Task: estimate the PBE result for MgMnPt4 [I4/mcm].
Answer: formation energy per atom -0.20 eV/atom

Task: estimate the PBE result for Hf2Ti2VN5 (hafnium titanium vanadium nitride) [C2/m] (+2% biaxial strain in the (001) plane, other dimensions held).
Answer: near-Fermi-level density of states (DOS, window half-width ≈ 0.2 eV) 0.390 states/eV per atom